Calculated properties

We ran SevenNet-0 (machine-learned potential) on Pb_Cd in CdSe [Fm-3m] (1 of 16 replaced) and found that its energy of substitution is -0.1 eV.
When Hf substituting for Ta in LiTaCoGa [F-43m] (1 in 8) is calculated with HSE (remark: doubtful: it includes the strain energy of another functional's geometry), the energy of substitution is 0.0 eV.
We ran GGA-PBEsol on Cd_Pd (site 4 of 4) in ZrMn2Pd9 [P4/mmm] (1 of 18 replaced) and found that its energy of substitution is 0.1 eV.
When Bi_Te (site 3 of 4) in Cd3SeTe2 [Cm] (1 of 12 replaced) is calculated with HSE (remark: doubtful), the energy of substitution is 2.4 eV.
We ran r²SCAN on In_Sn in chalcopyrite CdSnAs2 (1 of 8 replaced) (remark: doubtful) and found that its energy of substitution is 0.1 eV.
When Ca substituting for Ba in Ba6IrPt2 [R-3] (1 in 24) is calculated with HSE, the energy of substitution is 0.1 eV.
We ran AM05 on Br_B in CrB-type NiB (1 of 12 replaced) (remark: doubtful: it includes the strain energy of another functional's geometry) and found that its energy of substitution is 6.7 eV.
When a substitutional vanadium impurity at the tin site in IrSn2 [Fm-3m] (1 of 16 replaced) is calculated with rev-vdW-DF2 (remark: doubtful: it includes the strain energy of another functional's geometry), the energy of substitution is 0.1 eV.
When Al_Pt in a sheet of PtSe2 (1 of 12 replaced) is calculated with r²SCAN, the energy of substitution is -0.5 eV.
We ran GGA-PBEsol on Ta_Pd in L12 FePd3 (1 of 24 replaced) and found that its energy of substitution is -0.9 eV.
When As substituting for Te in Mo3S3Se2Te [P3m1] (1 in 4) is calculated with PET-OMat-S+D3(BJ) (machine-learned potential), the energy of substitution is 0.0 eV.
When Si_Al in Ag7Al [Fm-3m] (1 of 4 replaced) is calculated with r2SCAN+SOC (remark: doubtful: it includes the strain energy of another functional's geometry), the energy of substitution is 1.0 eV.
We ran SevenNet-0 (machine-learned potential) on Cd_Ag (site 1 of 3) in Ag2Cu [P-3m1] (1 of 24 replaced) and found that its energy of substitution is -0.2 eV.
When S_N (next to 1 Al, 3 Sc and 2 Y) in YSc4AlN6 [Cm] (1 of 12 replaced) is calculated with HSE, the energy of substitution is 1.6 eV.
We ran PET-OMat-S+D3(BJ) (machine-learned potential) on As substituting for Se (site 2 of 2) in Ca2MgSe3 [Immm] (1 in 15) and found that its energy of substitution is 2.5 eV.
When Zn_Al (site 2 of 4) in InGaAl4As6 [Pm] (1 of 16 replaced) is calculated with r2SCAN+D3(BJ) (remark: doubtful: it includes the strain energy of another functional's geometry), the energy of substitution is 1.2 eV.
When In_Hg (site 1 of 3) in Cd3Hg3S5Se [P1] (1 of 9 replaced) is calculated with HSE (remark: doubtful: it includes the strain energy of another functional's geometry), the energy of substitution is -0.4 eV.
We ran vdW-DF-cx on La_V in paramontroseite VO2 (1 of 8 replaced) (remark: doubtful: it includes the strain energy of another functional's geometry) and found that its energy of substitution is -1.7 eV.
When Eu_K in KTlCl2 [R3m] (1 of 7 replaced) is calculated with GGA-PBEsol, the energy of substitution is -0.4 eV.
We ran GGA-PBEsol on I_Se (next to 3 Ag, 1 Bi and 2 Sb) in Ag2BiSbSe4 [Imma] (1 of 16 replaced) and found that its energy of substitution is 0.4 eV.
When Fe_Ga in Ni2GaGeO6 [R3] (1 of 4 replaced) is calculated with HSE (remark: doubtful: it includes the strain energy of another functional's geometry), the energy of substitution is 0.2 eV.
When P substituting for As (next to 4 In) in In7GaAs8 [I-4m2] (1 in 16) is calculated with r²SCAN, the energy of substitution is 0.0 eV.
We ran PET-OMat-S (machine-learned potential) on Zn substituting for Pt (next to 4 Mn and 8 Pt) in YMnPt6 [P4/mmm] (1 in 24) and found that its energy of substitution is -0.6 eV.
When Ca_Ba (site 2 of 2) in Ba3Fe2AlO9 [P-3m1] (1 of 9 replaced) is calculated with r²SCAN (remark: doubtful: the cells may differ in a second way, such as a distortion that only some of them made, so their differences needn't come from the stated change), the energy of substitution is -0.3 eV.